With r2SCAN shifted to the HSE06 gap, we obtain for tetragonal NiRuSb₂Ti₂ (#122) a long-wavelength limit of the optical refractive index n∞ of 4.32, a high-frequency dielectric constant ε∞ of 18.6, an optical constant n at 589 nm of 5.72, a Δn(λ → ∞) of 0.024, a birefringence value (Δn) at λ = 589 nm of 0.169 and a direct optical absorption onset E_onset at 1 μm⁻¹ of 1.24 eV.
With r2SCAN shifted to the HSE06 gap, we obtain for monoclinic CeClNbO₄ (#12) a long-wavelength limit of the optical refractive index n∞ of 2.12, a high-frequency dielectric constant ε∞ of 4.51, an optical constant n at 589 nm of 2.27, a Δn(λ → ∞) of 0.152, a birefringence value (Δn) at λ = 589 nm of 0.215 and an Abbe number Vd of 7.6.